Calculated properties

MgZr2Al in I4/mmm, neutral H interstitial, 32-atom cell, from the pure elements by r2SCAN meta-GGA => E_f -0.5 eV
La2CoNiO6 in R-3, (11-20) surface, 5.4 Å film by DFT (PBEsol) => density of electronic states g(E) within roughly 0.2 eV on either side of the Fermi level 0.527 states/eV per atom, spin polarization near the Fermi level -67.73 %, max. atomic spin moment ms 1.782 Bohr magnetons
(11-20)-oriented Ca2Zn2SiGe surface in P-6m2, hexagonal, thickness t = 6.3 Å by MGGAC => WF 4.2 eV
Ru4FeAl3 in P4/mmm, Co substituting for Fe, 1 in 4 by MACE-MPA-0 (machine-learned potential) => ΔE_sub 0.7 eV